DFT results

Calculations on orthorhombic CaGe2O5 with DD-RSH-CAM yield a calculated bandgap energy of 6.35 eV.

Calculations on K substituting for Ra in RaSrHfSnO6 (space group F-43m) (1 in 4) with r2SCAN meta-GGA yield a unit cell dimension a of 8.264 Å, a mean dopant-site bond length (CN = 12) of 2.938 Å and a relative variation of the volume per atom of -0.673 %.

Calculations on the (10-10) facet of rhombohedral Mo3V3Sb2 (space group R32, #155) (8.1 Å film) with r2SCAN meta-GGA yield a mean nearest-neighbor separation of 2.495 Å, a slab thickness between the outermost nuclei of 6.692 Å and a separation of the closest pair of atoms of 2.330 Å.

With PET-OMAD-S+D3(BJ) (machine-learned potential), we obtain for Sc2Sb2Se3Te3 (space group Cm) a formation energy from the elements of -0.74 eV per atom.

Calculations on NbWS3Te (space group Pmm2) with r2SCAN+rVV10 yield a density of states N(E) averaged over approximately E_F ± 0.4 eV of 0.388 states/eV per atom.

With r2SCAN meta-GGA, we obtain for Br substituting for P in TaP (space group I41md) (1 in 18) (remark: doubtful) a substitutional energy of 3.07 eV.

Calculations on Yb3Ag2HgGe3 (space group Amm2) with DFT (PBEsol) yield a formation energy from the elements of -0.57 eV per atom.

With HSE06 hybrid DFT, we obtain for the (010) surface of AuZn5 (space group P21/m) (8.0 Å film) a density of states N(E) averaged over approximately E_F ± 0.2 eV of 0.224 states/eV per atom.